When Nb3W3C5 in Cm (-0.8% biaxial strain in the (001) plane) is calculated with SevenNet-l3i5 (machine-learned potential), the energy difference ΔE with respect to the unstrained lattice is 1.219 meV atom⁻¹ and the average in-plane normal stress (+ tensile, − compressive) is -2.073 GPa.

We ran DFT-PBE on Ni9B2Si4 in I-42m and found that its net magnetic moment μ is 0.0 Bohr magnetons per atom.

We ran DFT-PBE on Sn2ScNbO6 in P4/mmm (remark: doubtful) and found that its hole effective mass m_h* harmonically averaged over directions is 0.376 m_e.

We ran DFT-PBE on TaNbSe5 in Pmn21 and found that its density ρ is 4.334 g/cm³, its mean nearest-neighbor separation is 2.396 Å, its lattice constant a is 4.779 Å, its lattice constant b is 7.003 Å, its unit cell dimension c is 15.31 Å and its average distance from the Se site to its first coordination shell is 2.654 Å.

When Mn2CoCuSb2 in P-4m2 (-1.5% biaxial strain in the (100) plane) is calculated with DFT-PBEsol, the atomic volume is 16 A^3/atom.

When Si0.5Ge0.5 (alloy, amorphous) is measured, the optical gap is 1.45 eV (film, hydrogenated a-Si,Ge:H, about 50 at.% Ge, glow discharge, Tauc plot). When SiGe in R3m is calculated with DFT-PBE, the calculated band-gap energy is 0.5 eV.

When CdZnSe2 in R3m is calculated with PBE+D4, the energy relative to the P-4m2 phase is 11.92 meV atom⁻¹.

When SnGe2C3 in Cc (Cc order) is calculated with DFT-PBEsol, the total energy with respect to the Imm2-ordered phase is -1.837 meV atom⁻¹.